Crystal  Space group  Case  Functional  Bulk modulus [GPa]  experimental value
Th  Fm3̄m  -  DFT (r2SCAN)  55  bulk modulus 57.7 GPa (fcc)
HfZnAl₂  P4/mmm  -  DFT (r2SCAN)  116  -
CuZn2AlTe4  I-42m  -  DFT (r2SCAN)  53  -
InP  -  -  DFT (r2SCAN)  69  bulk modulus 71.1 GPa (zincblende, single crystal, 300 K, from measured elastic constants, ultrasonic wave velocities)
Nd₃MnBi₅  P6₃/mcm  -  DFT-PBEsol  59  -
V₂Ru₃Si  P3̄m1  -  DFT (r2SCAN)  270  -
Y₂W₂O₇  I4₁/a  -  r2SCAN+U  200  -
Nb₃Co₂Si  Fd3̄m  spin-unpolarized  DFT (r2SCAN)  213  -
Ag₂ZrTe₃  C2/m  -  DFT (r2SCAN)  36  -
Y3ZnN  Pm-3m  -  DFT (r2SCAN)  87  -
Sc2N  I41/amd  -  DFT (r2SCAN)  120  -
CeIr₂Sn₂  P4/nmm  -  DFT (r2SCAN)  135  -
ZnAl₂  P3̄m1  -  DFT (r2SCAN)  91  -
InSn4Te5  R-3m  -  r2SCAN+rVV10  47  -
ZnNb₃S₆  P6₃22  -  DFT (r2SCAN)  83  -
Cu₂GeSeS₂  Imm2  -  r2SCAN+rVV10  80  -
MoMn₃B₄  Pm  -  DFT (r2SCAN)  242  -
SrCa₂UN₄  Fmm2  -  DFT (r2SCAN)  101  -
Ta₄Ga₂C  C2/m  -  DFT (r2SCAN)  194  -
RbLaSi(CN₂)₄  I4̄  -  r2SCAN+rVV10  24  -
Mn₇SiO₁₂  I4₁/acd  -  r2SCAN+U  183  -
Na₂GeP₂  Ibam  -  r2SCAN+rVV10  33  -
GdScS3  Pnma  -  DFT (r2SCAN)  80  -
Hg₄TeSe₃  R3m  -  r2SCAN+rVV10  50  -
Ta5Ga3  I4/mcm  -  DFT (r2SCAN)  199  -
tetragonal perovskite PbVO₃  -  -  r2SCAN+U  65  -
Y₃Cu₂Ga₃  Cmcm  -  DFT (r2SCAN)  83  -
Zn₂GeSe₄  I4̄  -  DFT (r2SCAN)  45  -
Nb₂Te  C2/m  -  DFT (r2SCAN)  109  -
Mo3S4  R-3  -  DFT (r2SCAN)  70  -
NbIrSi  Pnma  -  DFT (r2SCAN)  262  -
ZrRuSi  P-62m  -  DFT (r2SCAN)  203  -